crystal; space group; case; theory; remark; result
La4NiGa3; Pmm2; -; PET-OMat-S (machine-learned potential); -; volume 27 Å³ per atom
TaReS₃Te; P3m1, #156; -; r²SCAN+D3(BJ); -; density of states within about 0.2 eV of the Fermi level 0.707 states/eV per atom
SrNa₆F₈; R3̄, #148; -; PBEsol; without LO-TO splitting; top optical phonon 344 cm⁻¹
Ba₂CaPb₃S₆; C2/m, #12; -; r²SCAN+rVV10+SOC; -; calculated band gap 1.7 eV
SnGeSi₄; I4̄m2, #119; -2.25% biaxial strain parallel to (001); r2SCAN; -; strain normal to the (001) plane 1.667 %
AuInS₂; R3̄m, #166; -; PET-OMAD-S (machine-learned potential); -; lowest optical phonon at the zone centre (negative if imaginary) 64.39 cm⁻¹
K₂Li₄LaAcAs₄; C2/m, #12; +0.5% biaxial strain parallel to (001); r2SCAN; without LO-TO splitting; top optical phonon 383 cm⁻¹
BaAs; P6̄m2, #187; with the lattice vectors of BaSb; PET-OMAD-S (machine-learned potential); without LO-TO splitting; top optical phonon 173 cm⁻¹
Ni₂CuGa; I4/mmm, #139; -; MS2; -; "density of states within about 0.2 eV of the Fermi level 0.347 states/eV per atom; mean Fermi velocity 6.534 10⁵ m/s"
ZrTiPbN₂; Cmcm, #63; -; BEEF-vdW; -; energy of formation -0.9 eV per atom
MgNb₂Ni₃; P4/mmm, #123; biaxially strained by +1.6% in the (001) plane, cell otherwise fixed; r2SCAN; -; lowest optical phonon at the zone centre (negative if imaginary) 92.24 cm⁻¹
Cd₄HgS₄Te; I4̄m2, #119; -; PBEsol; -; "shear modulus (Hill average) 16.02 GPa; Young's modulus (Hill average) 43.89 GPa; elastic constant C11 86.06 GPa; elastic constant C12 34.92 GPa; elastic constant C13 49.54 GPa"